Computed values

α-cristobalite SiO2(101) surface with 4.9 Si-H groups per nm², reaction Si-H* + MoOCl4 → Si-(MoOCl4·H)*, supercell area 1.63 nm², p_gas = 10 Pa; transition-state theory on ωB97M-V//r2SCAN+rVV10 (remark: r2SCAN+rVV10 missed its lab check on sticking probabilities; with estimated vibrations); log10 of the rate constant of the reaction from the adsorbed state in s⁻¹ (250 °C) -2.5
amorphous Al2O3 film surface with an areal OH density of 7.2/nm², reaction O-[C4H12NSi]* + Ru(EtCp)2 → O-Ru(EtCp)* + [C4H12NSi]EtCp (Ru(EtCp)2 = bis(ethylcyclopentadienyl)ruthenium) at a full inhibitor layer of bis(dimethylamino)dimethylsilane (bound by SiMe2(NMe2)2 + H* → SiC4H12N* + C2H7N; 1.8 per nm²), less one molecule per cell,, supercell area 1.11 nm², p_gas = 10 Pa; transition-state theory on rev-vdW-DF2//r2SCAN+rVV10 (remark: not checked against measurements; a higher saddle may lie on the way; from a constrained structure, not a true saddle; one patch of a glass that a learned potential made; the slab has a lower form; with estimated vibrations); log10 of the rate constant of the reaction from the adsorbed state in s⁻¹ (250 °C) -26.9
Ru(0001) (clean surface), reaction Ti(NMe2)4 → Ti(NMe2)3* + NMe2* (Ti(NMe2)4 = tetrakis(dimethylamido)titanium) at a full inhibitor layer of acetylacetone (enol) (bound by Hacac → C5H7O2* + ½ H2; 2.5 per nm²), supercell area 1.57 nm², p_gas = 10 Pa; transition-state theory on optB88-vdW//r2SCAN+rVV10 (remark: not checked against measurements; from a constrained structure, not a true saddle; the inhibitors move aside, over an unknown barrier; with estimated vibrations); log10 of the rate constant of the reaction from the adsorbed state in s⁻¹ (250 °C) -13.6
hydroxylated ZrO2(-111) in the monoclinic phase, with 4.5 bridging OH/nm², reaction [C6H6N]* + Ru(tmm)(CO)3 → [C6H6N]Ru(tmm)(CO)2* + CO (Ru(tmm)(CO)3 = tricarbonyl(trimethylenemethane)ruthenium) at a full inhibitor layer of aniline (bound by aniline + OH* → C6H6N* + H2O; 2.3 per nm²), less one molecule per cell,, supercell area 1.33 nm², p_gas = 10 Pa; transition-state theory on rev-vdW-DF2//r2SCAN+rVV10 (remark: not checked against measurements; an unconfirmed saddle; with estimated vibrations); log10 of the rate constant of the reaction from the adsorbed state in s⁻¹ (250 °C) -6.6